When monoclinic GaSnF4 (space group C2/m) is calculated with r2SCAN meta-GGA, the gallium electric field gradient (V_zz) is -11.1 ×10²¹ V/m², the Ga quadrupolar asymmetry parameter η_Q is 0.06, the magnitude of the Ga quadrupole coupling constant is 45.8 MHz, the highest zero-field quadrupole resonance frequency of the Ga nuclei is 22.9 MHz, the tin electric field gradient (V_zz) is -14.5 ×10²¹ V/m² and the Sn quadrupolar asymmetry parameter η_Q is 0.41.

When tetragonal lead telluride (PbTe) (space group I4/mmm) is calculated with r²SCAN+rVV10, the lead electric field gradient (V_zz) is -23.9 ×10²¹ V/m², the Pb quadrupolar asymmetry parameter η_Q is 0.00, the tellurium electric field gradient (V_zz) is 3.52 ×10²¹ V/m² and the Te quadrupolar asymmetry parameter η_Q is 0.00.

When tetragonal YW2Si2C (space group P4/mmm) is calculated with r2SCAN meta-GGA, the carbon electric field gradient (V_zz) is 2.84 ×10²¹ V/m² and the C quadrupolar asymmetry parameter η_Q is 0.00.

When ReO3-type molybdenum trioxide (space group Pm-3m) is calculated with r2SCAN meta-GGA, the molybdenum electric field gradient (V_zz) is 0.00 ×10²¹ V/m², the oxygen electric field gradient (V_zz) is 2.61 ×10²¹ V/m², the O quadrupolar asymmetry parameter η_Q is 0.00, the magnitude of the O quadrupole coupling constant is 1.62 MHz and the highest zero-field quadrupole resonance frequency of the O nuclei is 0.485 MHz.

When monoclinic RaNb2O6 (space group P21/c) is calculated with r2SCAN meta-GGA, the radium electric field gradient (V_zz) is 30.5 ×10²¹ V/m², the Ra quadrupolar asymmetry parameter η_Q is 0.20, the niobium electric field gradient (V_zz) is -4.57 ×10²¹ V/m², the Nb quadrupolar asymmetry parameter η_Q is 0.98, the magnitude of the Nb quadrupole coupling constant is 35.4 MHz and the highest zero-field quadrupole resonance frequency of the Nb nuclei is 5.41 MHz.

We ran r2SCAN meta-GGA on monoclinic Tl2Mn2SnS6 (space group C2/m) and found that its tin electric field gradient (V_zz) is -3.68 ×10²¹ V/m² and its Sn quadrupolar asymmetry parameter η_Q is 0.33.

We ran r2SCAN meta-GGA on Y2Sc2C2N (space group C2/m) and found that its yttrium electric field gradient (V_zz) is 8.37 ×10²¹ V/m², its Y quadrupolar asymmetry parameter η_Q is 0.91, its scandium electric field gradient (V_zz) is -3.41 ×10²¹ V/m², its Sc quadrupolar asymmetry parameter η_Q is 0.93, its magnitude of the Sc quadrupole coupling constant is 18.2 MHz and its highest zero-field quadrupole resonance frequency of the Sc nuclei is 3.53 MHz.

We ran r²SCAN+U on tetragonal TiVMoO6 (space group P42nm) and found that its titanium electric field gradient (V_zz) is -3.62 ×10²¹ V/m², its Ti quadrupolar asymmetry parameter η_Q is 0.66, its magnitude of the Ti quadrupole coupling constant is 21.6 MHz, its highest zero-field quadrupole resonance frequency of the Ti nuclei is 4.42 MHz, its vanadium electric field gradient (V_zz) is -6.98 ×10²¹ V/m² and its V quadrupolar asymmetry parameter η_Q is 0.31.